Computed values

Within r2SCAN+D3(BJ), the (10-10) surface of wurtzite AlN in P63mc (10.8 Å film) is found to have an electron affinity χ of 2.7 eV. When AlN (wurtzite, P63mc) is measured, the electron affinity is 1.9 eV (298 K).
A (0001)-oriented surface of hexagonal sodium bismuthide in P6_3/mmc (thickness t = 8.4 Å) was studied in r2SCAN, where its mean distance to the closest neighbouring atom equals 3.280 angstrom, its film thickness (nucleus to nucleus) equals 5.612 angstrom and its minimum nearest-neighbour distance equals 3.089 angstrom.